formula; case; method; remark; difference of the Hf 4f binding energy from that of gaseous HfF4 (the solid's counted from the Fermi level, and the gas's from the vacuum level) [eV]
TiN(111)/m-HfO₂(001)/TiN(111) stack; "Hf atom (bonded to 3 O at 1.99 to 2.12 Å and 2 Ti at 2.87 to 3.12 Å; 2.5 Å into the monoclinic HfO2(001) from the electrode's outer plane) in a stack"; LAK ΔSCF on r2SCAN geometries; "atoms' shifts narrowly missed their lab check; one small model of the interface; the oxide's binding energies are probably too high"; -9.43